Task: estimate the HSE result for orthorhombic MgLi4O3 (Pbcn, #60).
Answer: ΔE_f -2.08 eV atom⁻¹

Task: estimate the optB86b-vdW result for monoclinic NbTe2I2 (C2/m, #12).
Answer: ΔE_f -0.39 eV atom⁻¹

Q: What does r2SCAN+rVV10 give for trigonal Nd18K2Te21 (P-3, #147)?
A: The ΔE_f is -1.69 eV atom⁻¹.

Task: estimate the HSE06+D3 result for rhombohedral Tb2Te2S (R-3m, #166).
Answer: ΔE_f -1.78 eV atom⁻¹

Task: estimate the r2SCAN+U result for triclinic Cu31SmCa16O64 (P-1, #2).
Answer: ΔE_f -1.53 eV atom⁻¹

Q: What does r²SCAN give for orthorhombic AlB4 (Pnma, #62)?
A: The ΔE_f is 0.10 eV atom⁻¹.

Q: What does r2SCAN+rVV10 give for cubic AcSCl (F-43m, #216)?
A: The ΔE_f is -2.71 eV atom⁻¹.

Task: estimate the HSE result for monoclinic InScTlRbO4 (P2/m, #10).
Answer: ΔE_f -1.92 eV atom⁻¹

Task: estimate the r²SCAN result for rhombohedral IrRu3Te8 (R-3, #148).
Answer: ΔE_f -0.36 eV atom⁻¹

Task: estimate the r2SCAN+rVV10 result for trigonal CdHgTi2B3 (P-3m1, #164).
Answer: ΔE_f -0.72 eV atom⁻¹

Task: estimate the r²SCAN result for trigonal Ni25Lu3 (P3m1, #156).
Answer: ΔE_f -0.15 eV atom⁻¹

Task: estimate the r2SCAN+rVV10 result for trigonal Mo7N13 (P-3m1, #164).
Answer: ΔE_f -0.50 eV atom⁻¹

Task: estimate the r2SCAN+U result for Ni6O5(O2) (P-3m1).
Answer: ΔE_f -1.11 eV atom⁻¹

Task: estimate the r2SCAN+rVV10 result for hexagonal cadmium hydroxyfluoride (P63mc, #186).
Answer: ΔE_f -1.67 eV atom⁻¹

Q: What does r2SCAN+rVV10 give for triclinic lithium dichromate (P-1, #2)?
A: The ΔE_f is -1.99 eV atom⁻¹.

Q: What does r²SCAN give for monoclinic CuSr2Li3Si2O8 (P2, #3)?
A: The ΔE_f is -2.68 eV atom⁻¹.